Simulation summary

Q: What does r²SCAN give for Sr$_3$Pd$_2$Au$_3$ (P$\bar{6}$2m)?
A: The plasma frequency anisotropy ω$_p$,mid/ω$_p$,max along the principal axes is 1, the planar-surface α$_s$ is 46 %, the T$_{vis}$ (daylight, 10 nm thick film) is 44 %, the −ε′/ε″ (633 nm) is 0.25, the reflectance (633 nm) is 47 % and the polarization-dependent reflectance difference (633 nm) is 32 points.

Task: estimate the perturbation theory (r2SCAN) result for LiI (P63mc).
Answer: AMSET input high-frequency relative permittivity 3.1

Task: estimate the Boltzmann equation in r2SCAN, with Al's mass set to 65.4 result for Zn$_2$AlO$_2$N (Cmc2$_1$) (temperature: 300, grain: 20, mass of: Al, mass: 65.4).
Answer: mean phonon thermal conductivity κ$_{ph}$ for 20 nm grains at 300 K from the Boltzmann transport equation with r2SCAN force constants and an altered mass for one atomic species 5.64 W/(m·K)

Q: What does HSE give for lithium hexafluoroarsenate (R$\bar{3}$)?
A: The computed smallest direct band-gap energy E$_g$,dir is 8.46 eV.

Task: estimate the r2SCAN+rVV10 result for a (100)-oriented surface of CaPdIn$_4$ (Cmcm).
Answer: surface energy 1.01 J m⁻²

Q: What does Boltzmann equation in r2SCAN+rVV10, with Sr's mass set to 137.3 give for Sr$_4$SiP$_4$ (P$\bar{4}$3n) (temperature: 300, mass of: Sr, mass: 137.3)?
A: The directionally averaged κ$_L$ at 300 K from the r2SCAN phonon BTE with one element's mass altered is 4.43 W/(m·K), the maximum directional κ$_L$ at 300 K from the r2SCAN phonon Boltzmann transport equation with one element's mass modified is 4.43 W/(m·K), the smallest principal component of the lattice thermal conductivity tensor at 300 K from the Boltzmann transport equation with r²SCAN and a modified mass for one element is 4.43 W/(m·K), the κ$_L$,max/κ$_L$,min at 300 K (r²SCAN, BTE, mass of one element modified) is 1.00, the κ$_{lat}$ (avg., isotopically pure, 300 K, r2SCAN-BTE, mass of one element modified) is 4.44 W/(m·K) and the mean relative phonon linewidth at 300 K (BTE, r2SCAN, one element's mass changed) is 2.11 %.

Task: estimate the r²SCAN result for CaMg2As2 (P-3m1).
Answer: splitting between the lowest and next conduction bands at the conduction band minimum 2.06 eV, smallest energy separation to the next band among states near the valence band maximum 0.06 eV, hole effective mass in the lightest direction 0.20 m_0, hole effective mass in the heaviest direction 1.04 m_0, abs(E$_v$↑ − E$_v$↓) 0.00 eV and separation ΔE between the top valence band and the next lower band at the hole band edge 0.14 eV

Q: What does r²SCAN give for BiMg$_2$O$_2$(PO$_4$) (Pnma) (remark: without LO-TO splitting)?
A: The top zone-centre optical mode is 1149 cm^-1.

Task: estimate the r²SCAN result for Sm4RhIn (F-43m).
Answer: ξ$_{clean}$ (r²SCAN) 663 nm, London magnetic penetration depth of the defect-free crystal from r2SCAN 139 nm, twice the first moment of the Eliashberg function α²F(ω) in r2SCAN 44 meV² and α²F-weighted log-average phonon energy from r2SCAN 8.5 meV

Task: estimate the r²SCAN result for Na2CaP4O12 (P4/nbm).
Answer: formation energy from the elements -2.57 eV per atom

Task: estimate the HSE result for Mn3WO6 (R-3).
Answer: computed bandgap 2.75 eV

Q: What does r2SCAN+rVV10 give for the (10-2) surface of Tl2HfSeS2 (P21/m)?
A: The surface energy is 0.29 J m⁻².

Task: estimate the an optimally tuned hybrid (PBE-based, with a spin-orbit correction) result for 4H-ZnS (P63mc).
Answer: min. direct gap minus E$_g$ (optimally tuned hybrid DFT) 0.00 eV

Q: What does r2SCAN+U give for CuP$_3$O$_9$ (P2$_1$2$_1$2$_1$)?
A: The mean free path at which the normalized cumulative κ$_{ph}$ reaches 0.5 at 300 K in r²SCAN+U BTE calculations is 50.2 nm and the r2SCAN+U BTE 4ph share of heat-carrying phonon scattering at T = 300 K is 13.8 %.

Q: What does r2SCAN, for the best-conducting or the mean polarisation give for La2Ni3ZnSi4 (P-4m2) (remark: above a zero of ε1 at 1.62 eV that is too damped to count)?
A: The lowest plasmon excitation energy (polarization-averaged or polarized along the best-conducting direction) is 15.12 eV.

Q: What does r2SCAN, from the Fermi surface give for Ti3C2 MXene (P63/mmc)?
A: The mean plasma frequency is 2.83 eV.

Task: estimate the r²SCAN result for MgIn$_2$N$_2$ (R$\bar{3}$m).
Answer: mass per unit volume 6.43 g/cm3, energy relative to competing phases 12 meV/atom and cohesive energy (E$_{coh}$) 3.57 eV per atom

Task: estimate the r²SCAN result for BaSr$_3$Zr$_4$Se$_{12}$ (Pm).
Answer: elastic shear modulus 27 GPa and Young's modulus of elasticity 69 GPa

Task: estimate the r2SCAN+rVV10 result for Pt$_3$Te$_8$ (R$\bar{3}$).
Answer: net magnetic moment μ 0.00 Bohr magnetons per atom

Task: estimate the r²SCAN result for Na$_3$Cd$_2$Cl$_7$ (Cmc2$_1$).
Answer: mass per unit volume 3.13 g/cm3, energy relative to competing phases 21 meV/atom and cohesive energy (E$_{coh}$) 2.93 eV per atom

Q: What does PBEsol, with HSE06's band energies give for stannite-type CuZn$_2$GaSe$_4$?
A: The weighted electron mobility μ(m*$_{DOS}$/m$_e$)^(3/2) is 56 cm² V⁻¹ s⁻¹, the μ(m*$_{DOS}$/m$_0$)^(3/2) for holes is 61 cm² V⁻¹ s⁻¹, the in-plane hole mobility (ab plane of a tetragonal, trigonal or hexagonal crystal) is 80 cm² V⁻¹ s⁻¹, the electron mobility along [001] (tetragonal) or [0001] (trigonal or hexagonal) is 1200 cm² V⁻¹ s⁻¹ and the ambipolar charge-carrier mobility (μ$_{amb}$) is 171 cm² V⁻¹ s⁻¹.

Q: What does r²SCAN give for Cu2MnS3 (Fdd2)?
A: The mass per unit volume is 4.23 g/cm3, the energy relative to competing phases is 16 meV/atom, the cohesive energy (E$_{coh}$) is 3.87 eV per atom and the density of states at the Fermi energy is 0.46 per eV per atom.

Task: estimate the r2SCAN+rVV10 with independent particles and HSE06's gap, at long wavelengths result for Zn2Sn2As3P (C2) (gap: HSE06, wavelength: 589, thickness: 500).
Answer: static refractive index in the independent-particle approximation 3.42 and long-wavelength birefringence in the independent-particle approximation 0.062

Task: estimate the HSE result for wolframite-type manganese molybdate.
Answer: computed bandgap 2.26 eV